DFT results

Zr3CoCu2 (space group Cmmm) by DFT (r2SCAN) → resistivity × MFP, worst axis 16.1 ×10⁻¹⁶ Ω m², spin polarization of the current -41 %
CrAl5 (space group R-3c) by DFT (r2SCAN) → resistivity × MFP, worst axis 25.5 ×10⁻¹⁶ Ω m²